Q: What does PBEsol give for ordered Hf$_{0.5}$Ti$_{0.5}$O$_{2}$ [C2]?
A: The shortest distance from Ti to its first shell of neighbours is 1.886 Å and the longest distance from Ti to its first shell of neighbours is 2.068 Å.

Task: estimate the PBE result for double perovskite MgLa$_{2}$TiO$_{6}$.
Answer: shortest distance from Ti to its first shell of neighbours 1.974 Å and longest distance from Ti to its first shell of neighbours 1.990 Å

Q: What does PBE give for the titanium vanadium niobium oxide TiV$_{2}$NbO$_{8}$ [Pm] (applied [010]–[100] shear of +6.75%) (remark: doubtful: the cells may differ in a second way, such as a distortion that only some of them made, so their differences needn't come from the stated change)?
A: The shortest distance from Ti to its first shell of neighbours is 1.878 Å and the longest distance from Ti to its first shell of neighbours is 1.977 Å.

Q: What does r2SCAN give for Ti$_{4}$MoAl$_{3}$ intermetallic [Cm]?
A: The shortest distance from Ti to its first shell of neighbours is 2.727 Å and the longest distance from Ti to its first shell of neighbours is 2.982 Å.

Q: What does PBEsol give for ordered Ba$_{0.5}$Sr$_{0.5}$TiO$_{3}$ [Pm]?
A: The shortest distance from Ti to its first shell of neighbours is 1.857 Å and the longest distance from Ti to its first shell of neighbours is 2.131 Å.

Task: estimate the r2SCAN+D3(BJ) result for TiPt$_{3}$SSe$_{7}$ [Pm].
Answer: shortest distance from Ti to its first shell of neighbours 2.323 Å and longest distance from Ti to its first shell of neighbours 2.729 Å

Q: What does PBEsol give for NbTi$_{3}$Si$_{3}$Ge [Pm]?
A: The shortest distance from Ti to its first shell of neighbours is 2.520 Å and the longest distance from Ti to its first shell of neighbours is 3.035 Å.

Q: What does r2SCAN give for the hafnium titanium nickel silicide HfTi$_{2}$NiSi$_{4}$ [Pm]?
A: The shortest distance from Ti to its first shell of neighbours is 2.591 Å and the longest distance from Ti to its first shell of neighbours is 2.758 Å.

Task: estimate the PBEsol result for Ti$_{2}$W$_{2}$Cu intermetallic [Cm].
Answer: shortest distance from Ti to its first shell of neighbours 2.667 Å and longest distance from Ti to its first shell of neighbours 3.235 Å

Q: What does r2SCAN give for the hafnium titanium vanadium nitride HfTi$_{2}$V$_{3}$N$_{6}$ [C2/m]?
A: The shortest distance from Ti to its first shell of neighbours is 2.064 Å and the longest distance from Ti to its first shell of neighbours is 2.164 Å.

Q: What does PBEsol give for ordered Hf$_{0.25}$Ti$_{0.75}$O$_{2}$ [C2/m]?
A: The shortest distance from Ti to its first shell of neighbours is 1.937 Å and the longest distance from Ti to its first shell of neighbours is 2.013 Å.

Q: What does r2SCAN give for TiNbCN [Cm]?
A: The shortest distance from Ti to its first shell of neighbours is 2.111 Å and the longest distance from Ti to its first shell of neighbours is 2.198 Å.

Task: estimate the PBE result for ordered TiNiGe$_{0.5}$Si$_{1.5}$ [Pm].
Answer: shortest distance from Ti to its first shell of neighbours 2.582 Å and longest distance from Ti to its first shell of neighbours 3.058 Å

Q: What does r2SCAN give for ordered SrHf$_{0.5}$Ti$_{0.5}$O$_{3}$ [Amm2] ((001) biaxial strain, ε = +1.5%) (remark: doubtful)?
A: The shortest distance from Ti to its first shell of neighbours is 1.860 Å.

Task: estimate the LDA result for the titanium niobium nitride TiNbN$_{2}$ [C2/m].
Answer: shortest distance from Ti to its first shell of neighbours 2.078 Å and longest distance from Ti to its first shell of neighbours 2.137 Å

Task: estimate the PBEsol result for the titanium niobium nitride Ti$_{2}$NbN$_{3}$ [C2/m].
Answer: shortest distance from Ti to its first shell of neighbours 2.094 Å and longest distance from Ti to its first shell of neighbours 2.131 Å